Computed values

At the LDA level, a (110) slab of SrCa4Mg (roughly 8 angstroms thick, using the ordered phase's crystallographic axes) shows a work function φ of 2.9 eV.

According to MVS, a (010) slab of Nb3Mo2Ru (~14 Å thick ({110} of the parent cubic lattice)) (remark: doubtful) has a density of states N(E) averaged over approximately E_F ± 0.2 eV of 0.656 states/eV per atom.

At the PBEsol level, the Cd4ZnSTe4(100) surface in #44 (8.9-Å-thick slab) shows an average distance from each atom to its closest neighbor of 2.639 Å and a minimum atomic pair distance r_min of 2.477 Å.

At the MACE-MPA-0 (machine-learned potential) level, neutral interstitial Si in PtAl4Si in #166 (24-atom supercell, referenced to the pure elements) shows a formation enthalpy of 1.7 eV.

According to N12-SX, a substitutional C impurity at the Se site in wurtzite MgSe (substitution level 1/24) has a calculated width of the largest electronic gap close to E_F of 1.639 eV, a calculated energy gap between occupied and unoccupied states of 1.543 eV and a M_tot per cell of 2 μB. Experiment gives undoped MgSe (zinc blende, F-43m) a band gap of 4.05 eV (300 K).

According to HSE06, the Cs2InCrI6(110) surface in #225 (12.5-Å-thick slab) (remark: not the ground state) has a largest local magnetic moment (spin contribution) of 3.396 μB.

According to r²SCAN, a substitutional Zn impurity at the Fe site (site 4 of 5) in Fe5Co3B4 in #8 (substitution level 1/15) has a density of states N(E) averaged over approximately E_F ± 0.4 eV of 0.501 states/eV per atom, a degree of spin polarisation around E_F of -50.88 %, a M_tot per cell of 44.01 μB and a largest local magnetic moment (spin contribution) of 2.674 μB.

At the r2SCAN+rVV10 level, a substitutional Mg impurity at the Sc site (site 3 of 3) in Sc3InAl3N7 in #8 (substitution level 1/9) shows an energy of substitution of 3.3 eV.

At the PBEsol level, Cd2Zn2Hg2S5Te in #1 shows a conduction-band effective mass of 0.08 m_0.

At the r²SCAN level, MgGa2O4 in R3m shows a mass density of 5.276 g/cm^3, an average distance from each atom to its closest neighbor of 1.931 Å, an a-axis lattice constant of 5.880 Å, a length of lattice vector c of 14.37 Å and an average bond length from Ga to its 4 closest atoms of 1.954 Å. In experiments on MgGa2O4 (inverse spinel, Fd-3m), the density is 5.33 g/cm³.

According to HSE06, Tl2VClF5 in #107 has a net spin moment of 0.1 μ_B/atom.

At the r2SCAN+D3(BJ)-ATM level, a substitutional Sb impurity at the Te site (site 1 of 2) in Li2In2STe3 in #5 (substitution level 1/12) (remark: doubtful: it includes the strain energy of another functional's geometry) shows an energy of substitution of 1.6 eV.

At the PBEsol level, Pb substituting for In (site 5 of 8) in In8N5P3 in Pm (1 in 16) shows a density of states N(E) averaged over approximately E_F ± 0.4 eV of 0.131 states/eV per atom.

According to MACE-MPA-0 (machine-learned potential), MoMnFeAl in #216 has a B_0 of 194 GPa.

According to vdW-DF, the (010) surface of InGa2P2Sb in Cm (8.2 Å film) has an ionization potential (IP) of 5.0 eV.

According to optB88-vdW, the RuPt4Pd(110) surface in #123 (5.8-Å-thick slab) (remark: doubtful: it includes the strain energy of another functional's geometry) has a surface energy γ of 2.2 J m⁻².

According to r²SCAN, As substituting for Se (site 1 of 3) in ZrSn4S7Se3 in P3m1 (1 in 9) (remark: doubtful: the moment doesn't fit the electron count, so bands are partly filled on this k-mesh) has a M_tot per cell of 0.746 μB and a largest local magnetic moment (spin contribution) of 0.217 μB.

At the PBEsol level, Y2RhZn6 in P-3m1 shows a C33 of 134.3 GPa, a C44 of 42.14 GPa, an isotropic Poisson ratio (VRH) of 0.379, a longitudinal acoustic velocity (polycrystalline average) of 4.232 km s⁻¹, a transverse wave speed c_T in a polycrystalline solid of 1.866 km s⁻¹ and a Θ_D (elastic) of 244.0 K.

According to PBEsol, AgBi2F8 in #12 has a B_0 of 51 GPa.

At the PBEsol level, NaSO2Br in P21/m shows a formation energy from the elements of -1.3 eV/atom.

At the PBEsol level, LiCd2GaS4 in #121 shows an a-axis lattice constant of 5.723 Å, a length of lattice vector c of 10.92 Å, a mass density of 3.989 g/cm^3, an average distance from each atom to its closest neighbor of 2.373 Å and an average bond length from S to its 4 closest atoms of 2.444 Å.

According to HSE06, Cu3Al4 in #166 has a density of states N(E) averaged over approximately E_F ± 0.2 eV of 0.258 states/eV per atom.

At the optB86b-vdW level, the Mg2SSe(010) surface in #59 (21.3-Å-thick slab) shows an electron affinity of 3.1 eV.

According to r2SCAN+rVV10, the InGa3Al2N6(10-10) surface in #157 (14.5-Å-thick slab) has an electron affinity of 3.9 eV.

At the rev-vdW-DF2 level, a substitutional As impurity at the Se site (site 3 of 3) in Sb2Se3 in #11 (substitution level 1/24) (remark: doubtful: it includes the strain energy of another functional's geometry) shows an energy of substitution of 1.4 eV.

At the PET-OMAD-S (machine-learned potential) level, BaSrSeTe in R3m shows a B_0 of 36 GPa.

At the TM level, CaZnO2 in Pnma (remark: doubtful) shows a directional harmonic mean hole mass ⟨1/m_h*⟩⁻¹ of 1.321 m_0.

At the HSE06 level, a substitutional Fe impurity at the Rh site (site 1 of 3) in Sc2Ir3Rh3B4 in #10 (substitution level 1/6) shows a density of states N(E) averaged over approximately E_F ± 0.4 eV of 0.198 states/eV per atom, a degree of spin polarisation around E_F of -0.05 %, a M_tot per cell of 1.355 μB and a largest local magnetic moment (spin contribution) of 2.037 μB.

According to HSE06, a neutral H interstitial in Sc3Zn2Ga in P4/mmm (24-atom cell, from the pure elements) (remark: doubtful: it includes the strain energy of another functional's geometry) has a formation enthalpy of -0.2 eV.

At the SCAN level, Bi2S2Te in #69 shows a density of states N(E) averaged over approximately E_F ± 0.4 eV of 0.469 states/eV per atom.

According to BEEF-vdW, ZrTi6N7 in #139 has a formation energy from the elements of -1.6 eV/atom.

According to r2SCAN+D3(BJ), a two-dimensional (2D) nanosheet of Sn3GeS4Se4 has an electron affinity of 5.4 eV.